PBEsol on r²SCAN geometries run on TiRu (space group Pm-3m, cubic), Cd impurity, rich limits set by the pure elements or spontaneous vacancies, ignoring other compounds (remark: the same calculation in r2SCAN missed its lab check; this route is in doubt) finished: equilibrium activation energy for diffusion by the Ru vacancy mechanism, relative to its most stable site (Ru-rich limit) = 8.63 eV, activation energy for Ru-vacancy-mediated diffusion at equilibrium under Ti-rich conditions, referenced to the most stable site = 5.11 eV
HSE06 on r²SCAN geometries run on non-crystalline In-Ga oxide of metal composition In:Ga = 1:2, O atom (bonded to 1 In and 2 Ga; 3.17 Å from the defect) at interstitial H (charge -1; as H on metal; nearest metals Ga at 1.6 Å, In at 1.9 Å, Ga at 2.9 Å, Ga at 3.3 Å and In at 3.6 Å) (remark: such values missed their lab check; a learned potential made the glass; usually not the lowest form at this charge; the sign means little, as η is near 1) finished: C_Q(¹⁷O) = -3.91 MHz
HSE06 run on interstitial H near the interface of ZrO2/SiO2 on Si(001), 2.4 Å into the amorphous ZrO2 from interface 2, the first interface of SiO2 with ZrO2, bonded to 1 O at charge +1, bonded to 2 Zr at charge -1, Fermi level at the VBM of Si, against H2 molecules (remark: one site in one model; not converged with the cell's size; not checked against measurements) finished: formation energy of the +1 charge state = -0.65 eV
LAK on r²SCAN geometries run on amorphous Ga-Zn oxide (Ga:Zn = 1:1), O atom (bonded to 2 Ga and 1 Zn at 1.82 to 1.96 Å) (the lower in coupling of 2 such), defect-free, quenched sample 4 (remark: such values missed their lab check; a learned potential made the glass) finished: C_Q(¹⁷O) = 5.32 MHz